First-principles data

Q: What does r²SCAN give for FeNbN [P4/nmm, no. 129]?
A: The V$_{zz}$ at the Fe nucleus is 0.49 ×10²¹ V/m², the EFG asymmetry (Fe) is 0.00, the V$_{zz}$ at the Nb nucleus is 6.46 ×10²¹ V/m², the EFG asymmetry (Nb) is 0.00, the magnitude of e²qQ/h at the Nb site is 50.0 MHz and the position of the highest-frequency peak in the niobium NQR spectrum is 8.33 MHz.

Q: What does r2SCAN+rVV10 give for C5H16ClN2O4PPd [P-1]?
A: The V$_{zz}$ at the P nucleus is 3.54 ×10²¹ V/m², the EFG asymmetry (P) is 0.64, the V$_{zz}$ at the Cl nucleus is 14.9 ×10²¹ V/m², the EFG asymmetry (Cl) is 0.35, the magnitude of e²qQ/h at the Cl site is 29.5 MHz and the position of the highest-frequency peak in the chlorine NQR spectrum is 15.1 MHz.

Task: estimate the r2SCAN+rVV10 result for RbCuS [Pnma, no. 62].
Answer: V$_{zz}$ at the Rb nucleus -3.34 ×10²¹ V/m², EFG asymmetry (Rb) 0.04, magnitude of e²qQ/h at the Rb site 10.8 MHz, position of the highest-frequency peak in the rubidium NQR spectrum 5.40 MHz, V$_{zz}$ at the Cu nucleus -9.48 ×10²¹ V/m² and EFG asymmetry (Cu) 0.04

Task: estimate the r²SCAN result for ScNi$_{2}$Ir [P4/mmm, no. 123].
Answer: V$_{zz}$ at the Sc nucleus 1.90 ×10²¹ V/m², EFG asymmetry (Sc) 0.00, magnitude of e²qQ/h at the Sc site 10.1 MHz, position of the highest-frequency peak in the scandium NQR spectrum 2.17 MHz, V$_{zz}$ at the Ni nucleus -2.18 ×10²¹ V/m² and EFG asymmetry (Ni) 0.97

Q: What does r²SCAN give for HfGe(BO3)2 [R-3]?
A: The V$_{zz}$ at the O nucleus is -5.78 ×10²¹ V/m², the EFG asymmetry (O) is 0.78, the magnitude of e²qQ/h at the O site is 3.58 MHz and the position of the highest-frequency peak in the oxygen NQR spectrum is 0.982 MHz.

Q: What does r2SCAN+U give for Zn$_{2}$Ni$_{3}$O$_{8}$ [C2/m, no. 12]?
A: The V$_{zz}$ at the Zn nucleus is -2.99 ×10²¹ V/m², the EFG asymmetry (Zn) is 0.93, the magnitude of e²qQ/h at the Zn site is 8.83 MHz and the position of the highest-frequency peak in the zinc NQR spectrum is 2.36 MHz.

Task: estimate the r²SCAN result for Ti$_{4}$NbAu$_{3}$ [P4/mmm, no. 123].
Answer: V$_{zz}$ at the Nb nucleus 9.06 ×10²¹ V/m², EFG asymmetry (Nb) 0.00, magnitude of e²qQ/h at the Nb site 70.1 MHz and position of the highest-frequency peak in the niobium NQR spectrum 11.7 MHz

Q: What does r2SCAN+rVV10 give for ordered Ba$_{0.5}$Ca$_{0.5}$As [P-62m, no. 189]?
A: The V$_{zz}$ at the Ba nucleus is -5.38 ×10²¹ V/m², the EFG asymmetry (Ba) is 0.10, the magnitude of e²qQ/h at the Ba site is 30.7 MHz, the position of the highest-frequency peak in the barium NQR spectrum is 15.4 MHz, the V$_{zz}$ at the Ca nucleus is -1.07 ×10²¹ V/m² and the EFG asymmetry (Ca) is 0.61.

Q: What does r²SCAN give for Ta$_{4}$FeAl [P4/mcc, no. 124]?
A: The V$_{zz}$ at the Al nucleus is 0.72 ×10²¹ V/m², the EFG asymmetry (Al) is 0.00, the magnitude of e²qQ/h at the Al site is 2.54 MHz and the position of the highest-frequency peak in the aluminum NQR spectrum is 0.761 MHz.

Task: estimate the r²SCAN result for RhNbO$_{4}$ [I4$_{1}$md, no. 109].
Answer: V$_{zz}$ at the Rh nucleus -7.17 ×10²¹ V/m², EFG asymmetry (Rh) 0.87, V$_{zz}$ at the Nb nucleus 4.49 ×10²¹ V/m², EFG asymmetry (Nb) 0.20, magnitude of e²qQ/h at the Nb site 34.7 MHz and position of the highest-frequency peak in the niobium NQR spectrum 5.77 MHz

Q: What does r²SCAN give for Mg$_{2}$AgZn$_{16}$ [R3m, no. 160]?
A: The V$_{zz}$ at the Ag nucleus is 4.08 ×10²¹ V/m² and the EFG asymmetry (Ag) is 0.00.

Q: What does r2SCAN+rVV10 give for ordered Rb$_{0.25}$K$_{0.75}$I [P2/c, no. 13]?
A: The V$_{zz}$ at the Rb nucleus is 0.26 ×10²¹ V/m², the EFG asymmetry (Rb) is 0.41, the magnitude of e²qQ/h at the Rb site is 0.840 MHz and the position of the highest-frequency peak in the rubidium NQR spectrum is 0.432 MHz.

Task: estimate the r²SCAN result for Cr$_{2}$MnRu [P4mm, no. 99].
Answer: V$_{zz}$ at the Mn nucleus -0.08 ×10²¹ V/m², EFG asymmetry (Mn) 0.00, magnitude of e²qQ/h at the Mn site 0.671 MHz, position of the highest-frequency peak in the manganese NQR spectrum 0.201 MHz, V$_{zz}$ at the Ru nucleus -3.77 ×10²¹ V/m² and EFG asymmetry (Ru) 0.00

Q: What does r²SCAN give for La$_{12}$Pd$_{5}$In [Immm, no. 71]?
A: The V$_{zz}$ at the In nucleus is 2.92 ×10²¹ V/m², the EFG asymmetry (In) is 0.52, the magnitude of e²qQ/h at the In site is 54.5 MHz and the position of the highest-frequency peak in the indium NQR spectrum is 8.88 MHz.

Q: What does r²SCAN give for Ba3Cu2Ga3 [C2/m]?
A: The V$_{zz}$ at the Cu nucleus is 6.22 ×10²¹ V/m², the EFG asymmetry (Cu) is 0.82, the magnitude of e²qQ/h at the Cu site is 33.1 MHz and the position of the highest-frequency peak in the copper NQR spectrum is 18.3 MHz.

Q: What does r²SCAN give for LaCu$_{9}$Si$_{4}$ [I4/mcm, no. 140]?
A: The V$_{zz}$ at the La nucleus is -1.15 ×10²¹ V/m², the EFG asymmetry (La) is 0.00, the magnitude of e²qQ/h at the La site is 5.71 MHz, the position of the highest-frequency peak in the lanthanum NQR spectrum is 1.22 MHz, the V$_{zz}$ at the Si nucleus is 1.61 ×10²¹ V/m² and the EFG asymmetry (Si) is 0.71.

Q: What does r2SCAN+rVV10 give for AuSb [Cmcm, no. 63]?
A: The V$_{zz}$ at the Sb nucleus is -9.25 ×10²¹ V/m², the EFG asymmetry (Sb) is 0.65, the magnitude of e²qQ/h at the Sb site is 121 MHz and the position of the highest-frequency peak in the antimony NQR spectrum is 34.0 MHz.

Q: What does r2SCAN+rVV10 give for AgMgI$_{3}$ [P-31m, no. 162]?
A: The V$_{zz}$ at the Ag nucleus is 14.5 ×10²¹ V/m², the EFG asymmetry (Ag) is 0.00, the V$_{zz}$ at the Mg nucleus is -0.027 ×10²¹ V/m², the EFG asymmetry (Mg) is 0.00, the magnitude of e²qQ/h at the Mg site is 0.132 MHz and the position of the highest-frequency peak in the magnesium NQR spectrum is 0.040 MHz.

Task: estimate the r²SCAN result for Mg2Pt9Ga [P4/mmm].
Answer: V$_{zz}$ at the Mg nucleus 0.06 ×10²¹ V/m², EFG asymmetry (Mg) 0.00, magnitude of e²qQ/h at the Mg site 0.294 MHz, position of the highest-frequency peak in the magnesium NQR spectrum 0.088 MHz, V$_{zz}$ at the Ga nucleus -0.24 ×10²¹ V/m² and EFG asymmetry (Ga) 0.00

Task: estimate the r²SCAN result for ZrCuAuAl [P-6m2].
Answer: V$_{zz}$ at the Cu nucleus 0.40 ×10²¹ V/m², EFG asymmetry (Cu) 0.00, magnitude of e²qQ/h at the Cu site 2.13 MHz, position of the highest-frequency peak in the copper NQR spectrum 1.07 MHz, V$_{zz}$ at the Al nucleus 2.61 ×10²¹ V/m² and EFG asymmetry (Al) 0.00

Q: What does r²SCAN give for Sc$_{5}$CoCu$_{4}$ [P4/mmm, no. 123]?
A: The V$_{zz}$ at the Co nucleus is 0.33 ×10²¹ V/m², the EFG asymmetry (Co) is 0.00, the magnitude of e²qQ/h at the Co site is 3.38 MHz and the position of the highest-frequency peak in the cobalt NQR spectrum is 0.724 MHz.

Q: What does r²SCAN give for La3Mg4Rh4 [Immm]?
A: The V$_{zz}$ at the Mg nucleus is -0.63 ×10²¹ V/m², the EFG asymmetry (Mg) is 0.33, the magnitude of e²qQ/h at the Mg site is 3.04 MHz and the position of the highest-frequency peak in the magnesium NQR spectrum is 0.892 MHz.

Task: estimate the r2SCAN+rVV10 result for RbAg2SbSe4 [I-42m].
Answer: V$_{zz}$ at the Rb nucleus 0.66 ×10²¹ V/m², EFG asymmetry (Rb) 0.00, magnitude of e²qQ/h at the Rb site 2.14 MHz, position of the highest-frequency peak in the rubidium NQR spectrum 1.07 MHz, V$_{zz}$ at the Ag nucleus 8.98 ×10²¹ V/m² and EFG asymmetry (Ag) 0.00

Task: estimate the r2SCAN+U+rVV10 result for CsCr$_{2}$Cl$_{6}$ [P-31m, no. 162].
Answer: V$_{zz}$ at the Cs nucleus -8.94 ×10²¹ V/m², EFG asymmetry (Cs) 0.19, magnitude of e²qQ/h at the Cs site 0.742 MHz, position of the highest-frequency peak in the cesium NQR spectrum 0.158 MHz, V$_{zz}$ at the Cr nucleus 5.39 ×10²¹ V/m² and EFG asymmetry (Cr) 0.04